Computed values

perovskite SrTiO3 with 1 Zr for Ti in 4 formula units ((001) film at -1% biaxial strain, space group P1, pseudocubic axes a ≤ b) was studied in DFT (LDA) (remark: the same calculation in PBEsol on the r2SCAN+rVV10 structure missed its lab check; for one orientation of the dopants), where its optical relative permittivity parallel to a equals 5.77, its clamped-ion permittivity along the b axis equals 5.77 and its high-frequency dielectric constant along c equals 5.60.
Within rev-vdW-DF2, breakdown of CH3CCH2N(CH3)CH3 already adsorbed on Ni/Si-terminated NiSi(111) into N(CH3)2* and CH3CCH2* is found to have a stretched C-N bond length in the TS geometry (bond breaking) of 2.07 Å, an abs(ν_imag) at the TS, rigid slab of 314 cm-1, a total net Bader charge of the adsorbed species in the TS geometry of -1.20 e and a ZPE(TS) − ZPE(reactant state) of -0.12 eV.